Compound  Case  Method  Remark  Result
non-crystalline HfO2 with 6.7 surface OH groups per square nanometer  reaction O-H* + MoO2Cl2 → O-MoO2Cl* + HCl at a full inhibitor layer of trimethoxy(propyl)silane (bound by Si(nPr)(OMe)3 + H* → SiC5H13O2* + CH4O; 2.5 per nm²), lateral cell area 1.19 nm², under 10 Pa of gas  transition-state theory on HSE06-D3(BJ)//r2SCAN+rVV10  not checked against measurements; from a constrained structure, not a true saddle; one patch of a glass that a learned potential made; other bonds change too; with estimated vibrations  log10 of net reaction events per site per second at 250 °C, disregarding competing reactions -7.1; log10 of net reaction events per site per second at 400 °C, disregarding competing reactions -5.7; log10 of net reaction events per site per second at 550 °C, disregarding competing reactions -4.8
non-crystalline SiO2 with 4.1 surface OH groups per square nanometer  reaction O-H* + SiH(NMe2)3 → O-Si(NMe2)3* + H2 (SiH(NMe2)3 = tris(dimethylamino)silane), lateral cell area 1.45 nm², under 10 Pa of gas  transition-state theory on r2SCAN+rVV10  this method missed its lab check on sticking probabilities; one patch of a glass that a learned potential made; the slab has a lower form; with estimated vibrations  log10 of net reaction events per site per second at 150 °C, disregarding competing reactions -8.5; log10 of net reaction events per site per second at 250 °C, disregarding competing reactions -7.6; log10 of net reaction events per site per second at 350 °C, disregarding competing reactions -6.9; log10 of net reaction events per site per second at 450 °C, disregarding competing reactions -6.4
non-crystalline Ta2O5 with 4.7 surface OH groups per square nanometer  reaction Ru(tmm)(CO)3 → Ru(tmm)(CO)2* + CO (Ru(tmm)(CO)3 = tricarbonyl(trimethylenemethane)ruthenium) at a full inhibitor layer of bis(dimethylamino)dimethylsilane (bound by SiMe2(NMe2)2 + H* → SiC4H12N* + C2H7N; 3.1 per nm²), less one molecule per cell,, lateral cell area 1.27 nm², under 10 Pa of gas  transition-state theory on optB88-vdW//r2SCAN+rVV10  not checked against measurements; one patch of a glass that a learned potential made; other bonds change too; the slab has a lower form; with estimated vibrations  log10 of net reaction events per site per second at 150 °C, disregarding competing reactions -13.6; log10 of net reaction events per site per second at 250 °C, disregarding competing reactions -11.2; log10 of net reaction events per site per second at 350 °C, disregarding competing reactions -9.5
bare Cu(111)  reaction Hf(MeCp)2Me(OMe) → Hf(MeCp)2(OMe)* + Me* (Hf(MeCp)2Me(OMe) = methoxo(methyl)bis(methylcyclopentadienyl)hafnium) at a full inhibitor layer of pyridine (bound by pyridine → C5H4N* + ½ H2; 4.7 per nm²), less one molecule per cell,, 1.48 nm² cell, gas at 10 Pa  transition-state theory on r2SCAN+rVV10  not checked against measurements; a product has no bond to the surface, and might desorb; no saddle was found; the product can fall back, so it assumes a further step that takes 1 s; the products lie above the transition state; with estimated vibrations  log10 of net reaction events per site per second at 150 °C, disregarding competing reactions -18.8; log10 of net reaction events per site per second at 250 °C, disregarding competing reactions -18.2; log10 of net reaction events per site per second at 350 °C, disregarding competing reactions -17.7
NH2/NH-terminated amorphous Si3N4 (4.3 NH2/nm², 4.3 NH/nm²)  reaction N-H* + MoO2Cl2 → N-MoO2Cl* + HCl at a full inhibitor layer of acetylacetone (enol) (bound by Hacac + NH2* → C5H7O2* + NH3; 3.4 per nm²), less one molecule per cell,, lateral cell area 1.16 nm², under 10 Pa of gas  transition-state theory on ωB97M-V//r2SCAN+rVV10  not checked against measurements; its edge-sharing tetrahedra may be unusually reactive; one patch of a glass that a learned potential made; the slab has a lower form; with estimated vibrations  log10 of net reaction events per site per second at 250 °C, disregarding competing reactions -2.0; log10 of net reaction events per site per second at 400 °C, disregarding competing reactions -1.9; log10 of net reaction events per site per second at 550 °C, disregarding competing reactions -1.7
clean (110) surface of molybdenum  reaction Mo(cht)(CO)3 → Mo(cht)(CO)2* + CO* (Mo(cht)(CO)3 = tricarbonyl(cycloheptatriene)molybdenum) at a full inhibitor layer of trimethoxy(propyl)silane (bound by Si(nPr)(OMe)3 → SiC5H13O2* + CH2O* + ½ H2; 2.0 per nm²), less one molecule per cell,, lateral cell area 1.54 nm², under 10 Pa of gas  transition-state theory on optB88-vdW//r2SCAN+rVV10  not checked against measurements; a spectator ligand has slipped on or left its metal; a structure isn't fully relaxed; an unconfirmed saddle; the inhibitors move aside, over an unknown barrier; with estimated vibrations  log10 of net reaction events per site per second at 150 °C, disregarding competing reactions 4.2; log10 of net reaction events per site per second at 250 °C, disregarding competing reactions 4.1; log10 of net reaction events per site per second at 350 °C, disregarding competing reactions 4.1
clean (110) surface of tungsten  reaction HfCl4 → HfCl3* + Cl* at a full inhibitor layer of benzotriazole (bound by benzotriazole → C6H5N3*; 2.0 per nm²), less one molecule per cell,, lateral cell area 1.48 nm², under 10 Pa of gas  transition-state theory on r2SCAN+rVV10  not checked against measurements; the product can fall back, so it assumes a further step that takes 1 s; with estimated vibrations  log10 of net reaction events per site per second at 150 °C, disregarding competing reactions -4.8; log10 of net reaction events per site per second at 250 °C, disregarding competing reactions -3.8; log10 of net reaction events per site per second at 350 °C, disregarding competing reactions -3.1
bare TiN(100) slab  reaction [C2H6N]* + Mo(PhEt)2 → [C2H6N]Mo(PhEt)* + PhEt (Mo(PhEt)2 = bis(ethylbenzene)molybdenum) at a full inhibitor layer of bis(dimethylamino)dimethylsilane (bound by SiMe2(NMe2)2 → SiC4H12N* + C2H6N*; 1.1 per nm²), less one molecule per cell,, lateral cell area 1.78 nm², under 10 Pa of gas  transition-state theory on optB88-vdW//r2SCAN+rVV10  not checked against measurements; a structure isn't fully relaxed; from a constrained structure, not a true saddle; its electronic state is in doubt; the separated products may be too high; the true top may be higher; with estimated vibrations  log10 of net reaction events per site per second at 150 °C, disregarding competing reactions -15.5; log10 of net reaction events per site per second at 250 °C, disregarding competing reactions -12.9; log10 of net reaction events per site per second at 350 °C, disregarding competing reactions -11.1
clean (0001) surface of ruthenium  reaction Ru(chd)(CO)3 → C9H7O3Ru* + H* (by C-H scission; Ru(chd)(CO)3 = tricarbonyl(1,3-cyclohexadiene)ruthenium) at a full inhibitor layer of butylphosphonic acid (bound by BuPO3H2 → PC4H10O3* + ½ H2; 5.7 per nm²), lateral cell area 1.57 nm², under 10 Pa of gas  transition-state theory on r2SCAN+rVV10  not checked against measurements; a surface atom is drawn up, over an unknown barrier; from a constrained structure, not a true saddle; the final products' energy is unknown; the reference layer relaxed to a lower form; with estimated vibrations  log10 of net reaction events per site per second at 150 °C, disregarding competing reactions -82.1; log10 of net reaction events per site per second at 250 °C, disregarding competing reactions -67.2; log10 of net reaction events per site per second at 350 °C, disregarding competing reactions -57.0
non-crystalline TiO2 with 4.1 surface OH groups per square nanometer  reaction SiMe3(NMe2) → SiC5H15N(H)* (in which the surface's O-H bond parts, with what it took from the surface in brackets; SiMe3(NMe2) = (dimethylamino)trimethylsilane), lateral cell area 1.46 nm², under 10 Pa of gas  transition-state theory on r2SCAN+rVV10  this method missed its lab check on sticking probabilities; no saddle was found; one patch of a glass that a learned potential made; the product can fall back, so it assumes a further step that takes 1 s  log10 of net reaction events per site per second at 150 °C, disregarding competing reactions 1.9; log10 of net reaction events per site per second at 250 °C, disregarding competing reactions -1.2; log10 of net reaction events per site per second at 350 °C, disregarding competing reactions -3.4; log10 of net reaction events per site per second at 450 °C, disregarding competing reactions -4.9
amorphous Al2O3 with 7.2 OH per nm²  reaction PhPO3H2 → C6H6O3P* + H* (by O-H scission; PhPO3H2 = phenylphosphonic acid), 1.11 nm² cell, gas at 10 Pa  transition-state theory on rev-vdW-DF2//r2SCAN+rVV10  this method missed its lab check on sticking probabilities; a lower path may exist; includes a surface proton's move; one patch of a glass that a learned potential made; other bonds change too; the product can fall back, so it assumes a further step that takes 1 s; the slab has a lower form; with estimated vibrations  log10 of net reaction events per site per second at 150 °C, disregarding competing reactions -0.7; log10 of net reaction events per site per second at 250 °C, disregarding competing reactions -0.3; log10 of net reaction events per site per second at 350 °C, disregarding competing reactions -0.1; log10 of net reaction events per site per second at 450 °C, disregarding competing reactions -0.4
Si(100) (2×1) reconstructed surface with every dimer atom capped by one H  reaction Si-H* + Mo(MeCp)(CO)2(NO) → Si-Mo(CO)2(NO)* + MeCpH (Mo(MeCp)(CO)2(NO) = dicarbonyl(methylcyclopentadienyl)(nitrosyl)molybdenum), lateral cell area 1.18 nm², under 10 Pa of gas  transition-state theory on HSE06-D3(BJ)//r2SCAN+rVV10  r2SCAN+rVV10 missed its lab check on sticking probabilities; with estimated vibrations  log10 of net reaction events per site per second at 150 °C, disregarding competing reactions -18.2; log10 of net reaction events per site per second at 250 °C, disregarding competing reactions -15.0; log10 of net reaction events per site per second at 350 °C, disregarding competing reactions -12.7; log10 of net reaction events per site per second at 450 °C, disregarding competing reactions -11.1
clean (111) surface of platinum  reaction [C2H4O]H* + HfCl4 → [C2H4O]HfCl3* + HCl at a full inhibitor layer of ethanol (bound by EtOH → C2H5O* + ½ H2; 4.2 per nm²), lateral cell area 1.67 nm², under 10 Pa of gas  transition-state theory on r2SCAN+rVV10  not checked against measurements; from a constrained structure, not a true saddle; the reference layer relaxed to a lower form; with estimated vibrations  log10 of net reaction events per site per second at 150 °C, disregarding competing reactions -1.0; log10 of net reaction events per site per second at 250 °C, disregarding competing reactions 1.7; log10 of net reaction events per site per second at 350 °C, disregarding competing reactions 3.1
amorphous MoO3 surface bearing 4.1 OH groups per square nanometer, a model of the native oxide on Mo metal  reaction O-H* + MoCl5 → O-MoCl4* + HCl at a full inhibitor layer of 3-hexyne (bound by hexyne + H* → C6H11*; 2.7 per nm²), lateral cell area 1.46 nm², under 10 Pa of gas  transition-state theory on r2SCAN+rVV10  not checked against measurements; a higher saddle may lie on the way; from a constrained structure, not a true saddle; one patch of a glass that a learned potential made; the products lie above the transition state; the separated products may be too high; with estimated vibrations  log10 of net reaction events per site per second at 250 °C, disregarding competing reactions -0.3; log10 of net reaction events per site per second at 400 °C, disregarding competing reactions -0.3; log10 of net reaction events per site per second at 550 °C, disregarding competing reactions -0.3
Si0.5Ge0.5(100)-(2×1), with one H on each dimer atom  reaction Ge-H* + BCl3 → Ge-Cl* + BHCl2, 1.22 nm² cell, gas at 10 Pa  transition-state theory on ωB97M-V//r2SCAN+rVV10  r2SCAN+rVV10 missed its lab check on sticking probabilities; one random arrangement of the alloy  log10 of net reaction events per site per second at 150 °C, disregarding competing reactions -3.7; log10 of net reaction events per site per second at 250 °C, disregarding competing reactions -2.9; log10 of net reaction events per site per second at 350 °C, disregarding competing reactions -2.4; log10 of net reaction events per site per second at 450 °C, disregarding competing reactions -2.0